Calculated properties

According to r2SCAN+U, Ca₂Ni₃F₁₂ in P312 (remark: the magnetic order is undecided) has a net magnetic moment μ of 0.24 μ_B/atom.